Q: What does DFT (PBEsol) give for ordered Mg₀.₅Cd₀.₂₅Hg₀.₂₅S₀.₂₅Se₀.₇₅ in Amm2, no. 38?
A: The formation energy from the elements is -0.8 eV/atom.

Q: What does RPA@r2SCAN give for ZnLi₃ intermetallic in I4/mmm, no. 139 (remark: doubtful: it includes the strain energy of another functional's geometry)?
A: The formation energy from the elements is -0.1 eV/atom.

Task: estimate the DFT-LDA result for the lithium sodium tantalum oxide Li₂NaTa₃O₉ in P3̄m1, no. 164.
Answer: formation energy from the elements -2.9 eV/atom

Q: What does PET-OMat-S (machine-learned potential) give for In₃Al₄P₄As₃ in R3m, no. 160?
A: The formation energy from the elements is -0.4 eV/atom.

Task: estimate the r2SCAN meta-GGA result for RbK2LaI6 in R3.
Answer: formation energy from the elements -1.9 eV/atom

Task: estimate the rev-vdW-DF2 result for gallium trihydride in Immm, no. 71.
Answer: formation energy from the elements 0.3 eV/atom

Task: estimate the r2SCAN meta-GGA result for ordered Ba₀.₅Ca₀.₅ZnCd in P3̄m1, no. 164.
Answer: formation energy from the elements -0.3 eV/atom

Q: What does vdW-DF give for LaAu4In in F-43m (remark: doubtful: it includes the strain energy of another functional's geometry)?
A: The formation energy from the elements is -0.4 eV/atom.

Task: estimate the optB88-vdW result for the zirconium tin sulfide Zr₂Sn₃S₁₀ in P3̄m1, no. 164 (remark: doubtful: it includes the strain energy of another functional's geometry).
Answer: formation energy from the elements -1.0 eV/atom

Q: What does vdW-DF-cx give for Si₂Sn in P4/nmm, no. 129 (remark: doubtful: it includes the strain energy of another functional's geometry)?
A: The formation energy from the elements is 0.3 eV/atom.

Q: What does DFT (PBEsol) give for K5CuSb2 in R-3m?
A: The formation energy from the elements is -0.3 eV/atom.

Task: estimate the SCAN result for the lanthanum tin oxide La₃SnO in Pm3̄m, no. 221.
Answer: formation energy from the elements -1.7 eV/atom

Q: What does HSE06 hybrid DFT give for Ba₂AuIn₃ intermetallic in Cm, no. 8 (remark: doubtful: it includes the strain energy of another functional's geometry)?
A: The formation energy from the elements is -0.6 eV/atom.

Q: What does SevenNet-l3i5+D3(BJ) (machine-learned potential) give for SrZnC₂O₆ in R3̄, no. 148?
A: The formation energy from the elements is -1.9 eV/atom.

Q: What does DFT (PBEsol) give for the molybdenum aluminum antimonide Mo₂AlSb₃ in P4̄m2, no. 115?
A: The formation energy from the elements is 0.0 eV/atom.

Task: estimate the DFT (PBEsol) result for B₂NAs in I4̄2d, no. 122.
Answer: formation energy from the elements -0.2 eV/atom

Task: estimate the optB88-vdW result for Al₂SeSI₂ in P1̄, no. 2 (remark: doubtful: it includes the strain energy of another functional's geometry).
Answer: formation energy from the elements -1.1 eV/atom

Q: What does HSE06 hybrid DFT give for ordered Al₀.₆Ga₀.₄As in Imm2, no. 44?
A: The formation energy from the elements is -0.6 eV/atom.

Task: estimate the r2SCAN+SOC result for TiNbPd2 in P4/mmm.
Answer: formation energy from the elements -0.4 eV/atom

Q: What does SevenNet-l3i5+D3(BJ) (machine-learned potential) give for the sodium silver iodide Na₂AgI₃ in Immm, no. 71?
A: The formation energy from the elements is -1.1 eV/atom.

Task: estimate the RPA@r2SCAN result for MgCuIn intermetallic in F4̄3m, no. 216.
Answer: formation energy from the elements -0.1 eV/atom

Q: What does GAM give for ScRuNiGa intermetallic in F4̄3m, no. 216?
A: The formation energy from the elements is -0.6 eV/atom.

Task: estimate the HSE06 hybrid DFT result for Ga3AlN2Sb2 in Cm.
Answer: formation energy from the elements -0.3 eV/atom

Q: What does r2SCAN+D4 give for Cs₂SiAsP in Ima2, no. 46 (remark: doubtful: it includes the strain energy of another functional's geometry)?
A: The formation energy from the elements is -0.6 eV/atom.